DFT-r2SCAN predicts that Zn2LuSbO6 (C2/m) has a V/N of 11.7 Å³/atom.
HSE06+D3(BJ) predicts that C7H5I2NO2 (P-1, triclinic) has a V/N of 13.3 Å³/atom.
DFT-r2SCAN predicts that Pd4AuCuSn4 (Pm, monoclinic) (uniaxial strain ε = +2.4% along [010]) has a V/N of 19.1 Å³/atom.
DFT-HSE06 gives Ba4Pd4Li3AuZn4 (R3m, rhombohedral) a V/N of 25.1 Å³/atom.
MS1 gives Mg6ZnGa2 (P-62m) a V/N of 19.8 Å³/atom.
DFT-PBEsol gives ordered Ba0.5Sr0.5Ni3 (R-3m, rhombohedral) (under an applied pressure of 2 GPa) a V/N of 17.7 Å³/atom.
DFT-PBEsol gives ordered PbMgS0.5Se1.5 (P4mm, tetragonal) ((110)-plane biaxial strain: +3%) a V/N of 25.3 Å³/atom.
PBE+U gives Cd3FeGe2O8 (Pmc2_1, orthorhombic) a V/N of 13.7 Å³/atom.